Computed values

rhombohedral MnNbO$_{3}$ [R$\bar{3}$c, No. 167]
functional: PET-OMat-S (machine-learned potential)
min. optical phonon freq. at Γ (imag. as negative): -97.31 1/cm

tetragonal TlAgSe [P4/nmm, No. 129]
functional: BEEF-vdW
min. optical phonon freq. at Γ (imag. as negative): 30.92 1/cm

TaPd2Ni [I4/mmm]
functional: HISS
min. optical phonon freq. at Γ (imag. as negative): 124.6 1/cm

tetragonal FePtNi$_{2}$ [P4/mmm, No. 123]
functional: DFT (PBEsol)
min. optical phonon freq. at Γ (imag. as negative): 139.4 1/cm

LuPo [P63/mmc]
functional: HISS
min. optical phonon freq. at Γ (imag. as negative): 71.79 1/cm

Sr5SSe4 [Immm]
functional: SevenNet-0 (machine-learned potential)
min. optical phonon freq. at Γ (imag. as negative): 57.40 1/cm

tetragonal V$_{2}$PdAg [P4/mmm, No. 123]
functional: HSEsol
min. optical phonon freq. at Γ (imag. as negative): 83.58 1/cm

tetragonal TiMn$_{2}$P$_{2}$ [I4/mmm, No. 139]
functional: SevenNet-l3i5 (machine-learned potential)
remark: doubtful: it relaxed to a cell whose proportions differ from the given one's by over 8%
min. optical phonon freq. at Γ (imag. as negative): 97.91 1/cm

monoclinic CdPb$_{2}$SnS$_{4}$ [C2/m, No. 12]
functional: PET-OMat-S (machine-learned potential)
min. optical phonon freq. at Γ (imag. as negative): 34.28 1/cm

hexagonal ordered Mg$_{0.5}$Zn$_{0.5}$Se [P$\bar{6}$m2, No. 187]
functional: DFT (r2SCAN)
min. optical phonon freq. at Γ (imag. as negative): -118.2 1/cm

hexagonal CaGaPb [P6$_{3}$/mmc, No. 194]
functional: SevenNet-l3i5 (machine-learned potential)
min. optical phonon freq. at Γ (imag. as negative): 23.91 1/cm

triclinic Ti$_{2}$FePtNi$_{4}$Pd$_{4}$ [P1, No. 1]
functional: PET-OMat-S (machine-learned potential)
min. optical phonon freq. at Γ (imag. as negative): 79.69 1/cm